First-principles data

r²SCAN gives a sheet of ReMoSe4 an E_vac − EF of 4.41 eV. DFT-LDA predicts that a free-standing 2D crystal of Co2AsI (lattice fixed to that of Fe2AsI) (remark: doubtful) has an E_vac − EF of 4.94 eV. revPBE gives a free-standing 2D crystal of ZrTe2 an E_vac − EF of 4.63 eV. r2SCAN+SOC predicts that a free-standing 2D crystal of TiTe2 has an E_vac − EF of 4.95 eV. GGA-PBE predicts that a sheet of HfPtS2Te2 has an E_vac − EF of 4.56 eV. GGA-PBEsol gives a sheet of Cr3CoS4Br4 (+2.4% uniaxial strain along a shortest lattice vector) an E_vac − EF of 5.83 eV. GGA-PBE gives a free-standing 2D crystal of SnCuO2 (remark: doubtful) an E_vac − EF of 5.20 eV. GGA-PBE predicts that a free-standing 2D crystal of TaSe2 has an E_vac − EF of 5.39 eV. HSE gives a free-standing 2D crystal of TiSe2 (lattice fixed to that of TiS2) (remark: doubtful: this k-mesh is coarse for a metal) an E_vac − EF of 5.18 eV. r2SCAN+D3(BJ) predicts that a free-standing 2D crystal of In2Te3 (+0.75% equibiaxial in-plane strain) has an E_vac − EF of 5.59 eV. GGA-PBEsol predicts that a free-standing 2D crystal of H2FeO2 (-0.5% equibiaxial in-plane strain) has an E_vac − EF of 1.56 eV. GGA-PBE predicts that a free-standing 2D crystal of GeGaSbTe4 (remark: doubtful) has an E_vac − EF of 4.83 eV. BLYP predicts that a free-standing 2D crystal of NbWTe4 has an E_vac − EF of 4.69 eV. GGA-PBEsol predicts that a sheet of AsNbSe4 (remark: doubtful) has an E_vac − EF of 5.28 eV. r²SCAN gives a sheet of WMoTe4 an E_vac − EF of 4.62 eV. GGA-PBE predicts that a free-standing 2D crystal of HfZrNbSe6 has an E_vac − EF of 5.13 eV. rSCAN gives a free-standing 2D crystal of ordered Hf0.5Zr0.5SnSe4 (+3% equibiaxial in-plane strain) (remark: doubtful) an E_vac − EF of 6.30 eV. GGA-PBE predicts that a free-standing 2D crystal of ZrSnS2Se2 (remark: doubtful) has an E_vac − EF of 5.95 eV. GGA-PBEsol gives a sheet of SbVN2Cl2 (+0.8% biaxial strain in its plane) an E_vac − EF of 5.69 eV. DFT-LDA gives a sheet of TaNbMo2Se8 (+1.5% uniaxial strain in its plane, at right angles to a shortest lattice vector, other dimensions held) an E_vac − EF of 5.74 eV. RPBE predicts that a free-standing 2D crystal of VS2 (uniaxial ΔL/L0 = -3% along the in-plane direction orthogonal to a shortest lattice vector) has an E_vac − EF of 5.79 eV. r²SCAN gives a sheet of VCl3 (+4.5% biaxial strain in its plane) an E_vac − EF of 6.19 eV. GGA-PBEsol predicts that a sheet of TaW2S5Se (remark: doubtful) has an E_vac − EF of 5.59 eV. HSE predicts that a free-standing 2D crystal of HfSiTe (remark: doubtful: this k-mesh is coarse for a metal) has an E_vac − EF of 4.67 eV. HSEsol predicts that a free-standing 2D crystal of ZrMoSe2Te2 (remark: doubtful: this k-mesh is coarse for a metal) has an E_vac − EF of 4.78 eV. GGA-PBEsol predicts that a free-standing 2D crystal of Ga2Te3 has an E_vac − EF of 5.12 eV. GGA-PBE gives a free-standing 2D crystal of AlSb (uniaxial ΔL/L0 = +1.5% along the in-plane direction orthogonal to a shortest lattice vector) an E_vac − EF of 4.25 eV. DFT-LDA gives a sheet of ZrSnSe4 an E_vac − EF of 6.02 eV. GGA-PBEsol gives a free-standing 2D crystal of ordered ReS0.5Se1.5 (lattice fixed to that of W2SSe3) (remark: doubtful) an E_vac − EF of 4.31 eV. GGA-PBEsol predicts that a sheet of TaS2 (+4% biaxial strain in its plane) has an E_vac − EF of 6.07 eV. GGA-PBE predicts that a free-standing 2D crystal of InNbS3 (-0.75% equibiaxial in-plane strain) (remark: doubtful) has an E_vac − EF of 4.26 eV. GGA-PBE predicts that a free-standing 2D crystal of MoS2 (lattice fixed to that of TaS2) has an E_vac − EF of 5.28 eV.